[PET-OMAD-S (machine-learned potential)] Mg5In2Ga intermetallic (space group I4/mmm), (100) slab, 11.1 Å thick: surface energy σ = 0.6 J m⁻²
[SevenNet-0 (machine-learned potential)] YTiGe (yttrium titanium germanide) (space group I4/mmm), (100) slab, 8.0 Å thick: surface energy σ = 1.2 J m⁻²
[LDA] Ca4AlSn3 (space group I4/mcm), (101) surface, 5.3 Å film (remark: doubtful: it includes the strain energy of another functional's geometry): surface energy σ = 0.8 J m⁻²
[SevenNet-l3i5 (machine-learned potential)] Sc2In2GaN5 (scandium indium gallium nitride) (space group Immm), (010) slab, 9.1 Å thick: surface energy σ = 0.7 J m⁻²
[MACE-MPA-0 (machine-learned potential)] PdCuSn2 intermetallic (space group P-3m1), (11-20) slab, 8.2 Å thick: surface energy σ = 0.8 J m⁻²
[HISS] Ag2CuAl2 intermetallic (space group R-3m), (10-11) slab, 4.9 Å thick (remark: doubtful: it includes the strain energy of another functional's geometry): surface energy σ = 1.0 J m⁻²
[optB88-vdW] Hf5C4N (space group Immm), (010) surface, 9.2 Å film (remark: doubtful: it includes the strain energy of another functional's geometry): surface energy σ = 2.0 J m⁻²
[PBEsol] D024 ZrPt3(0001) surface (space group P63/mmc), 11.5 Å thick: surface energy σ = 2.1 J m⁻²
[r2SCAN] Ti5Co6Zn intermetallic (space group Immm), (001) slab, 18.6 Å thick (remark: doubtful): surface energy σ = 2.6 J m⁻²
[PBEsol] MgCd2S3 (magnesium cadmium sulfide) (space group Cmc21), (100) slab, 12.2 Å thick: surface energy σ = 0.4 J m⁻²
[PBEsol] NaCrSe2 (sodium chromium selenide) (space group R3m), (11-20) slab, 7.4 Å thick: surface energy σ = 0.7 J m⁻²
[HSE06] AgCu5 (space group Amm2), (010) surface, 5.3 Å film (remark: doubtful: it includes the strain energy of another functional's geometry): surface energy σ = 1.3 J m⁻²